Simulation summary

CCsFO₃Sr (P6̄m2), -3% equibiaxial strain in (112̄0), other strain components zero; HSE (remark: doubtful); directionally averaged hole effective mass (harmonic mean) 2.039 m0
Ca2Sn4Se3S3 (P2/m); r²SCAN; directionally averaged hole effective mass (harmonic mean) 0.184 m0; isotropic shear modulus μ (Hill approximation) 31.93 GPa; E_VRH 80.36 GPa; isotropic Poisson ratio (VRH) 0.259; longitudinal sound speed in the polycrystalline material 4.547 km s⁻¹
P (phosphorus) (R3̄m), pressure: 4 GPa; SCAN+rVV10; directionally averaged hole effective mass (harmonic mean) 0.763 m0 [observed: P (black phosphorus, Cmce) at ambient pressure: hole mass 0.166 m_e (single crystal, cyclotron mass, field perpendicular to bc plane, 10.4 meV, cyclotron resonance)]
SrAuO2 (C2/m), -1.5% uniaxial strain along [010]; r²SCAN (remark: doubtful); directionally averaged hole effective mass (harmonic mean) 1.427 m0
double perovskite Ba₂MgMoO₆; LAK (remark: doubtful); directionally averaged hole effective mass (harmonic mean) 1.808 m0
InAl3STe5 (Cm); rVV10; directionally averaged hole effective mass (harmonic mean) 0.402 m0; isotropic shear modulus μ (Hill approximation) 13.88 GPa; E_VRH 35.20 GPa; isotropic Poisson ratio (VRH) 0.268; longitudinal sound speed in the polycrystalline material 3.080 km s⁻¹
Br₃Ca₂Cl₄Cs₄I (Amm2), +1% axial strain along [010] at fixed cross-section; LDA (remark: doubtful); directionally averaged hole effective mass (harmonic mean) 1.681 m0
Ba2GaNbO6 (Fm-3m); mTASK (remark: doubtful); directionally averaged hole effective mass (harmonic mean) 1.371 m0
S₃Se₅Sn₃Zr (P3m1); r²SCAN+rVV10; directionally averaged hole effective mass (harmonic mean) 0.669 m0
AgGaP₂Se₆ (P3̄1c), under biaxial strain of -0.5% in the (0001) plane; rev-vdW-DF2 (remark: doubtful); directionally averaged hole effective mass (harmonic mean) 0.982 m0
H₆N₄NiO₄ (C2/m), pressure: 4 GPa; GAM (remark: doubtful); directionally averaged hole effective mass (harmonic mean) 7.718 m0
AsO₆SbSr (P3̄1m); OFR2 (remark: doubtful); directionally averaged hole effective mass (harmonic mean) 3.788 m0
C₁₈H₁₂F₄ (P1̄), uniaxial [010] strain of -1%; rVV10 (remark: doubtful); directionally averaged hole effective mass (harmonic mean) 0.598 m0
r-BN (R3m), at 4.5 GPa; optB88-vdW (remark: doubtful); directionally averaged hole effective mass (harmonic mean) 0.916 m0
Au4Al4TeSe7 (Pm); r²SCAN; directionally averaged hole effective mass (harmonic mean) 0.444 m0
Lu2Si2O7 (C2/m); r²SCAN; directionally averaged hole effective mass (harmonic mean) 2.748 m0
C₅₀H₅₆F₄N₄S₂ (P1̄); r²SCAN+D3(BJ) (remark: doubtful); directionally averaged hole effective mass (harmonic mean) 4.022 m0
LaNbO₆Si (P3̄1c); WC (remark: doubtful); directionally averaged hole effective mass (harmonic mean) 1.180 m0
Yb4As2O (I4/mmm); r²SCAN+D4 (remark: 4f levels left out); directionally averaged hole effective mass (harmonic mean) 0.448 m0; median photon energy hν for optical transitions 4.503 eV
MgCu2SiSe4 (Pmn21), +1% uniaxial strain along [010]; r²SCAN; directionally averaged hole effective mass (harmonic mean) 0.542 m0; E(ε) − E(0) 0.421 meV atom⁻¹; uniaxial stress σ (positive in tension) 0.664 GPa
α-krypton difluoride (I4/mmm), pressure: 1 GPa; GLLB-SC (remark: doubtful: the differences between the cells may be largely numerical noise or rounding); directionally averaged hole effective mass (harmonic mean) 2.760 m0
Be₃HgTe₄ (P4̄3m); r²SCAN; directionally averaged hole effective mass (harmonic mean) 0.276 m0; isotropic shear modulus μ (Hill approximation) 29.14 GPa; E_VRH 74.11 GPa; elastic tensor component C11 82.91 GPa; elastic tensor component C12 39.62 GPa
MgO₃Sn₂ (Pmn2₁), under biaxial strain of +2% in the (001) plane; r²SCAN; directionally averaged hole effective mass (harmonic mean) 0.656 m0; median photon energy hν for optical transitions 4.501 eV; E(ε) − E(0) 2.411 meV atom⁻¹; mean in-plane stress (negative in compression) 1.094 GPa
CFN (Pmmn), at 1.5 GPa; LAK; directionally averaged hole effective mass (harmonic mean) 1.817 m0